Computed values

PBEsol run on tetragonal RbSb2Zn2 in I4/mmm finished: ρ_ph(300 K) along the highest-conductivity axis, with SOC = 24.10 μΩ cm, ratio of the largest to the smallest principal resistivity with spin-orbit coupling (SOC) = 132.95, phonon-limited resistivity at 77 K from the Ziman formula, including spin-orbit coupling = 8.25 μΩ cm, phonon-limited TCR at 300 K with SOC = 0.340 % per K, electron transport lifetime τ_tr at 300 K (Drude model, SOC included) = 8.7 fs, PBEsol plasma energy including spin-orbit coupling = 3.95 eV
PBEsol run on tetragonal AuCdPd2 in P4/mmm finished: ρ_ph(300 K) along the highest-conductivity axis, with SOC = 2.42 μΩ cm, ratio of the largest to the smallest principal resistivity with spin-orbit coupling (SOC) = 1.54, phonon-limited resistivity at 77 K from the Ziman formula, including spin-orbit coupling = 0.60 μΩ cm, phonon-limited TCR at 300 K with SOC = 0.349 % per K, electron transport lifetime τ_tr at 300 K (Drude model, SOC included) = 43.5 fs, PBEsol plasma energy including spin-orbit coupling = 5.97 eV